DFT results

Crystal; Symmetry; Theory; Result
Hf2FeRu; P4/mmm; r2SCAN + spin-orbit coupling; "MCA constant -1.39 MJ/m³; E_MCA -0.56 meV per magnetic atom"
Y3Mn2N6; I4/mmm; r2SCAN + spin-orbit coupling; "MCA constant 0.094 MJ/m³; E_MCA 0.039 meV per magnetic atom"
La2CoRuGe2; P-4m2; r2SCAN + spin-orbit coupling; "MCA constant 0.043 MJ/m³; E_MCA 0.034 meV per magnetic atom"
Sc3Co2Ge3; Cmcm; r2SCAN + spin-orbit coupling; "MCA constant 0.17 MJ/m³; E_MCA 0.069 meV per magnetic atom"
V2NiRh3; Cmmm; r2SCAN + spin-orbit coupling; "MCA constant 0.15 MJ/m³; E_MCA 0.037 meV per magnetic atom"
MoMn3Ga2C2; P3m1; r2SCAN + spin-orbit coupling; "MCA constant -0.26 MJ/m³; E_MCA -0.051 meV per magnetic atom"
MnN2Cl2; C2/m; r2SCAN + spin-orbit coupling; "MCA constant 0.011 MJ/m³; E_MCA 0.0075 meV per magnetic atom"
Fe3Co2Ni3; Immm; r2SCAN + spin-orbit coupling; "MCA constant 0.013 MJ/m³; E_MCA 0.0009 meV per magnetic atom"
Cr2Ni9Zn; P4/mmm; r2SCAN + spin-orbit coupling; "MCA constant 0.55 MJ/m³; E_MCA 0.15 meV per magnetic atom; anisotropy field 5.9 T; magnetic hardness parameter √(K/(μ₀M_s²)) 3.52; theoretical maximum energy product 11 kJ/m³"
Rh2CrAl; Fm-3m; r2SCAN + spin-orbit coupling; "MCA constant 0.0024 MJ/m³; E_MCA 0.0008 meV per magnetic atom"
YFeRuB2; I-4m2; r2SCAN + spin-orbit coupling; "MCA constant 1.82 MJ/m³; E_MCA 0.74 meV per magnetic atom; anisotropy field 12 T; magnetic hardness parameter √(K/(μ₀M_s²)) 3.97; theoretical maximum energy product 29 kJ/m³"
Cu3S2; P-421m; r2SCAN + spin-orbit coupling; "MCA constant 0.21 MJ/m³; E_MCA 0.034 meV per magnetic atom"
Co5Pt6Cu; Cmmm; r2SCAN + spin-orbit coupling; "MCA constant 0.080 MJ/m³; E_MCA 0.016 meV per magnetic atom"
V3Cr3Mn2; Pmmm; r2SCAN + spin-orbit coupling; "MCA constant 0.018 MJ/m³; E_MCA 0.0015 meV per magnetic atom"
Sc4Co3Cu; P4/mmm; r2SCAN + spin-orbit coupling; "MCA constant -0.031 MJ/m³; E_MCA -0.0082 meV per magnetic atom"
V6Mn5Ir; Immm; r2SCAN + spin-orbit coupling; "MCA constant 1.50 MJ/m³; E_MCA 0.14 meV per magnetic atom"
Cr6RuSi; Pm-3; r2SCAN + spin-orbit coupling; "MCA constant 1.37 MJ/m³; E_MCA 0.14 meV per magnetic atom"
Ti6Cr7; R-3m; r2SCAN + spin-orbit coupling; "MCA constant -0.014 MJ/m³; E_MCA -0.016 meV per magnetic atom"
V5P3N; P63/mcm; r2SCAN + spin-orbit coupling; "MCA constant -0.12 MJ/m³; E_MCA -0.025 meV per magnetic atom"
Ti3V3Sb2; R32; r2SCAN + spin-orbit coupling; "MCA constant 0.024 MJ/m³; E_MCA 0.0066 meV per magnetic atom"
Sc2Co3; Immm; r2SCAN + spin-orbit coupling; "MCA constant 0.18 MJ/m³; E_MCA 0.029 meV per magnetic atom"
ScCrRh4Al2; P4/mmm; r2SCAN + spin-orbit coupling; "MCA constant 0.0075 MJ/m³; E_MCA 0.0053 meV per magnetic atom"
MoMn3Pd12; P4/mmm; r2SCAN + spin-orbit coupling; "MCA constant 0.33 MJ/m³; E_MCA 0.17 meV per magnetic atom; anisotropy field 1.2 T; magnetic hardness parameter √(K/(μ₀M_s²)) 0.90; theoretical maximum energy product 102 kJ/m³"
Ti2Co3Ge2; R3m; r2SCAN + spin-orbit coupling; "MCA constant 0.17 MJ/m³; E_MCA 0.098 meV per magnetic atom"